Simulation summary

| Compound | Symmetry | Theory | EFG tensor eigenvalue V_zz for Sc [×10²¹ V/m²] | Electric field gradient asymmetry η at the scandium nucleus | Sc quadrupolar coupling magnitude [MHz] | Highest pure quadrupole resonance frequency of scandium [MHz] | EFG tensor eigenvalue V_zz for Rh [×10²¹ V/m²] | Electric field gradient asymmetry η at the rhodium nucleus |
|---|---|---|---|---|---|---|---|---|
| ScRhIn2 | Cmcm, No. 63 | r2SCAN meta-GGA | 4.55 | 0.51 | 24.2 | 5.05 | -5.23 | 0.58 |